Formula; Space group; Case; Method; Remark; Result
HZO; Pc, #7; Si–vacancy complex (Si_Hf–V_O), an ordered alloy, in its lowest form at each charge; DD-r²SCAN; "its two charges lie on unlike sites or axes; not checked against measurements"; "(2+/0) transition level above the valence band 4.62 eV; pressure dependence of the (+2/0) level above EV, d(ET − EV)/dP 26 meV/GPa; rate of change with pressure of EC − ET for the (+2/0) level -12 meV/GPa"
gallium antimonide; -; Cr substituting for Ga (Cr_Ga); hybrid DFT (HSE06); "an unsure finite-size correction; spin-orbit coupling matters here, and is left out; less sure for a partly filled d or f shell; this method missed its lab check"; "acceptor ionization energy (0/-) 0.28 eV; (0/-) acceptor level below the conduction band 0.60 eV"
Mo-site Y paired with a neighbouring S vacancy in free-standing ML 2H-MoS₂; -; -; r²SCAN+rVV10; such values missed their lab check; "(+/0) donor level above the valence band -0.09 eV; donor ionization energy (+/0) 1.85 eV; (+1/0) charge transition level relative to the vacuum level -6.25 eV; acceptor ionization energy (0/-) 0.81 eV; (0/-) acceptor level below the conduction band 0.96 eV; (0/-1) charge transition level relative to the vacuum level -5.35 eV"
interstitially incorporated Ba in amorphous SiO₂; -; mean over cells' lowest sites; DFT (r2SCAN); "not checked against measurements; a learned potential made the glass; a charge between them is left out, as it didn't stay on the guest"; (2+/0) transition level above the valence band 4.21 eV
gallium(III) phosphide; -; Na at an interstitial site (Naᵢ); r²SCAN with HSE06 band edges + a hydrogenic model with r²SCAN's band mass; a lower state may be missing; "(+/0) donor level above the valence band 2.23 eV; donor ionization energy (+/0) 0.03 eV"
monoclinic zirconium dioxide; P2₁/c, #14; Mn at an interstitial site (Mnᵢ); hybrid DFT (HSE06); "a lower state may be missing; not converged with the cell's size; less sure for a partly filled d or f shell; a charge may not be stable; an unsure finite-size correction; the carriers may be the host's own; the host's gap may be too narrow; this method missed its lab check"; "(5+/4+) transition level above the valence band 0.13 eV; (5+/4+) transition level below the conduction band 5.13 eV"
aluminum arsenide; -; Cu at an interstitial site (Cuᵢ); HSE06 + a hydrogenic model with r²SCAN's band mass; "a lower state may be missing; less sure for a partly filled d or f shell; this method missed its lab check"; "(+/0) donor level above the valence band 2.05 eV; donor ionization energy (+/0) 0.04 eV"
4H-silicon carbide; P6₃mc, #186; Ta substituting for C (Ta_C), on the 2a site with 4 Si neighbours at a mean 1.89 Å; DD-RSH-CAM; "spin-orbit coupling matters here, and is left out; less sure for a partly filled d or f shell"; "(3+/2+) triple donor level above the valence band 0.50 eV; (3+/2+) triple donor level below the conduction band 2.84 eV; (2+/+) double donor level above the valence band 1.42 eV; (2+/+) double donor level below the conduction band 1.91 eV; (+/0) donor level above the valence band 2.57 eV; donor ionization energy (+/0) 0.77 eV"
ferroelectric lithium tantalate; R3c, #161; Ga substituting for Ta (Ga_Ta); DD-RSH-CAM; -; "(3+/+) transition level above the valence band 2.32 eV; (3+/+) transition level below the conduction band 4.30 eV; (+/2-) transition level above the valence band 2.34 eV; (+/2-) transition level below the conduction band 4.28 eV"
W_S + V_S pair on opposite faces of a free-standing 2H-WS₂ monolayer; -; -; rev-vdW-DF2; "its spin or shape changed in this method; such values missed their lab check"; "(2+/+) double donor level above the valence band -0.64 eV; (2+/+) double donor level below the conduction band 2.50 eV; (+2/+1) charge transition level relative to the vacuum level -6.57 eV"
N_O in low-density a-InGaZnO₄ (5.24 g/cm³); -; at an O site originally bonded to Ga at 1.86 Å, Ga at 1.88 Å, Zn at 2.04 Å; DFT (r2SCAN); "a learned potential made the glass; not checked against measurements, and a related check on crystals missed; one site in one model"; (+/-) transition level above the valence band 0.80 eV
HfO2; Pca21; Ti on Hf's site; hybrid DFT (HSE06); "less sure for a partly filled d or f shell; the host's gap may be too narrow; this method missed its lab check"; "acceptor ionization energy (0/-) 3.71 eV; (0/-) acceptor level below the conduction band 2.36 eV; (-/2-) double acceptor level above the valence band 5.21 eV; (-/2-) double acceptor level below the conduction band 0.86 eV"